Calculated properties

We ran r2SCAN on LaNpO₂S in P3m1, no. 156 and found that its sizes of spin moments (with spin-orbit coupling, Np) is 3.13 μB and its net spin moment (with spin-orbit coupling) is 3.87 μB per formula unit.
We ran HSE06 on CoPtSbO₆ in P4₂nm, no. 102 and found that its calculated band gap is 2.22 eV.
When the Ag-Au-Zn compound AgAu₂Zn₂ in P4/mbm, no. 127 is calculated with r2SCAN, the nearest neighbours (Au–Zn) is 2.59 Å and the nearest neighbours (Ag–Zn) is 2.91 Å.
When BaRh3Cu2 in P6/mmm is calculated with r2SCAN, the absorption of a small sphere in water (400 to 700 nm) is 18 μm²/μm³ and the absorption of a small sphere in water (700 to 1350 nm) is 4.0 μm²/μm³.
We ran r2SCAN on GdPt₂Si₂ (gadolinium platinum silicide) in P4/nmm, no. 129 and found that its bulk modulus is 164 GPa.
When the Sr-Co-Ga compound SrCo₂Ga in P6₃/mmc, no. 194 is calculated with r2SCAN, the log moment slope with log volume is 0.70 and the hydrostatic bulk modulus is 68.9 GPa.
We ran r²SCAN + spin-orbit coupling on cadmium selenite (CdSeO₃) in P2₁/c, no. 14 and found that its valence spin splitting is 0.00 meV, its valence spin splitting coefficient α is 0.00 eV Å, its conduction spin splitting is 0.00 meV and its conduction spin splitting coefficient α is 0.00 eV Å.
We ran r²SCAN shifted to the HSE06 gap on Li13P4N10Cl3 in Fm-3m and found that its onset of direct absorption at 10 per μm is 6.90 eV, its direct absorption at 589 nm is 0.00 per μm and its efficiency of an ideal solar cell 0.5 μm thick by direct absorption is 0.0 %.
When Li3Ti3VO8 in C2/m is calculated with r²SCAN+U, the distance to the next valence band of its spin is 0.07 eV.
When the Sr-Au-In compound Sr₄Au₃In in Pmm2, no. 25 is calculated with r2SCAN, the formation energy is -0.72 eV per atom.
We ran r2SCAN on the Zr-Ta-Mn compound ZrTa₂Mn₉ in R3̄m, no. 166 and found that its quadrupole coupling size (Ta) is 245 MHz and its highest NQR line (Ta) is 47.3 MHz.
We ran r2SCAN on the Mg-Ag-Zn compound Mg₂Ag₄Zn₅ in Fmmm, no. 69 and found that its density is 6.78 g/cm³.
When potassium hexafluoronickelate(III) (K₃NiF₆) in I4/m, no. 87 is calculated with HSE06, the sizes of the largest moments within atomic spheres (Ni) is 0.85 μB.
We ran HSE06 on Ba4Mn3ThO12 in R-3m and found that its calculated band gap is 4.08 eV.
We ran r²SCAN+rVV10 shifted to the HSE06 gap on tin(II) bromide iodide (SnIBr) in P3m1, no. 156 and found that its refractive index at long wavelengths is 2.49, its electronic permittivity is 6.19, its refractive index at 589 nm is 2.71, its birefringence at long wavelengths is 0.082, its birefringence at 589 nm is 0.105 and its onset of direct absorption at 1 per μm is 2.81 eV.
When Pd₈SnGe₂ (palladium tin germanide) in Immm, no. 71 is calculated with r2SCAN, the mean Bader charge (Pd) is -0.23 e, the mean Bader charge (Sn) is 0.87 e and the mean Bader charge (Ge) is 0.47 e.
We ran r2SCAN on the Ag-Zn-Ga compound Ag₁₂Zn₂Ga₅ in C2/m, no. 12 and found that its formation energy is 0.04 eV per atom.
We ran r2SCAN on HoMn4Al8 in I4/mmm and found that its bulk modulus is 97 GPa.
When Na₃Dy₂SbTe₆ in C2/m, no. 12 is calculated with HSE06 (remark: 4f levels left out), the calculated least direct gap is 2.41 eV, the calculated band gap with spin-orbit coupling is 2.18 eV and the calculated least direct gap with spin-orbit coupling is 2.24 eV.
When C8H7N3O3S in P-1 is calculated with r²SCAN+rVV10, the mean Bader basin volume (C) is 7.9 Å³, the mean Bader basin volume (H) is 6.2 Å³, the mean Bader basin volume (O) is 16.1 Å³, the mean Bader basin volume (N) is 13.6 Å³ and the mean Bader basin volume (S) is 20.8 Å³.
We ran r²SCAN+rVV10 on C₁₈H₃₈N₄O₈ in P1̄, no. 2 and found that its energy above hull is 76 meV/atom, its cohesive energy is 4.40 eV/atom and its density is 1.39 g/cm³.
When Ga₇Se₁₀ (gallium selenide) in R32, no. 155 is calculated with r²SCAN+rVV10, the electron effective mass is 0.73 electron masses.
We ran r²SCAN+rVV10 on SrGdCuSe₃ (strontium gadolinium copper selenide) in Pnma, no. 62 and found that its electron mass (along b) is 0.34 m_e, its electron mass (along c) is 1.1 m_e and its electron mass (along a) is 1.3 m_e.
We ran r2SCAN on the Ca-Pd-Cd compound CaPdCd in Pnma, no. 62 and found that its states at the Fermi level per eV per atom of its element (Ca 3d) is 0.35, its states at the Fermi level per eV per atom of its element (Pd 4d) is 0.11 and its states at the Fermi level per eV per atom of its element (Cd 4d) is 0.007.